r2SCAN gives Ta2Rh3Zn (P-3m1) an optical reflectivity R at 450 nm of 51 %, an optical reflectivity R at 550 nm of 47 %, an optical reflectivity R at 633 nm of 50 % and an optical reflectivity R at 650 nm of 51 %. r2SCAN gives SrNi4P3 (P4/mmm) an optical reflectivity R at 450 nm of 34 %, an optical reflectivity R at 550 nm of 53 %, an optical reflectivity R at 633 nm of 62 % and an optical reflectivity R at 650 nm of 63 %.